Calculated properties

Ru(0001), with a quarter layer of O in hcp hollows (2×2), surface Ru atom (bonded to 9 Ru, and to N of the adsorbate; 1.2 Å below the adsorbate-free surface's top heavy atom) beside intact adsorbed BuNH2, coverage 0.99 per nm² by r2SCAN+rVV10 => minimum Ru–Ru bond length 2.60 Å, longest Ru–Ru bond length 2.72 Å, surface–adsorbate Ru–N bond length 2.22 Å